DFT results

According to rVV10, Bi3InS6 (No. 160) (+4.5% (0001) biaxial strain) has a lowest optical phonon at the zone centre (negative if imaginary) of 18.32 cm⁻¹.
According to r2SCAN meta-GGA, Y3Fe2Cd (No. 123) (using the Y3Fe2Zn cell parameters) (remark: doubtful: it relaxed to a cell whose proportions differ from the given one's by over 8%) has a lowest optical phonon at the zone centre (negative if imaginary) of 55.19 cm⁻¹.
At the MACE-MPA-0 (machine-learned potential) level, Ti3InO (Cmmm) shows a lowest optical phonon at the zone centre (negative if imaginary) of 41.28 cm⁻¹.
At the r2SCAN meta-GGA level, SrN6 (No. 70) (at 2.5 gigapascals) shows a lowest optical phonon at the zone centre (negative if imaginary) of 16.66 cm⁻¹.
At the r2SCAN meta-GGA level, Ta2CoAl3 (No. 166) (+1% strain along [11-20], no Poisson relaxation) shows a lowest optical phonon at the zone centre (negative if imaginary) of 108.7 cm⁻¹.
At the PET-MAD-S 1.6+D3(BJ) (machine-learned potential) level, ScBiSb2Se2Te4 (No. 6) shows a lowest optical phonon at the zone centre (negative if imaginary) of 36.99 cm⁻¹.
According to DFT-LDA, Li2MgGeTe4 (No. 82) has a lowest optical phonon at the zone centre (negative if imaginary) of 30.64 cm⁻¹.
At the r²SCAN+D3(BJ)-ATM level, LaPO4 (No. 88) (using the LaAsO4 cell parameters) shows a lowest optical phonon at the zone centre (negative if imaginary) of 91.30 cm⁻¹, a mean electronic relative permittivity of 3.491, a long-wavelength refractive index (mean over directions) of 1.868 and a birefringence (extraordinary less ordinary index) of 0.002. Experiment gives unstrained LaPO4 (monazite, P21/c) a refractive index of 1.785 (at 589 nm, least principal value).